formula	space group	case	method	remark	result
amorphous In-Ga oxide (In:Ga = 1:5)	-	O atom (bonded to 3 Ga; 3.26 Å from the defect) at interstitial H (charge -1; as H on metal; nearest metals Ga at 1.5 Å, In at 2.3 Å, Ga at 2.3 Å, Ga at 3.5 Å and Ga at 3.5 Å)	DFT-r2SCAN	such values missed their lab check; a learned potential made the glass; usually not the lowest form at this charge; includes a lasting rearrangement of the glass	¹⁷O NMR quadrupolar coupling parameter C_Q 5.79 MHz; EFG tensor asymmetry 0.20
Ga–As bond oxidation in Ga(OH)2(H2O)-AsH2 (GaAs cluster model) by aqueous Cl2	-	1 M etchant, +3 explicit H2O, multi-step oxidation	LC-ωPBE-D3(BJ)/SMD//B3LYP-D4	this method missed its lab check; includes the metal's uptake of water; the metal may hold too few waters	Gibbs free energy of the reactant complex relative to the separated reactants at 25 °C 9.4 kJ/mol; Gibbs energy of the intermediate relative to the separated reactants (with the bond whole and no new group other than water on the metal after the oxidant has split, 25 °C) -218.2 kJ/mol; free-energy barrier height of TS2 vs. free reactants (Ga–Cl made, Ga–As broken), 25 °C -209.0 kJ/mol; relative Gibbs energy of the post-reaction complex (25 °C, separated reactants as zero) -312.1 kJ/mol
θ-aluminium oxide	C2/m	Al vacancy, Al site in a shell of 4 O, mean radius 1.77 Å, charge states +2 and +1 with net moments of 3 μB and 2 μB respectively	DD-r2SCAN	the same atoms are lower as another defect; the spin is unsure; such values missed their lab check	PL band width W(0 K) for electron capture by the +2 state 0.85 eV
zinc-blende CdTe	F-43m	vacancy of Cd next to a vacancy of Cd, in its lowest form at each charge	DFT-r2SCAN	the pair may not be bound; not checked against measurements	P_min (q = -3, EF at VBM), lowest principal value of the elastic dipole tensor Pij (P > 0 for expansion) -14.9 eV; middle eigenvalue of the elastic dipole tensor, charge state -3, EF at the valence band maximum (positive for lattice expansion) -12.7 eV; maximum eigenvalue of the elastic dipole tensor Pij for q = -3 and EF = E_VBM (positive = expansive) -11.9 eV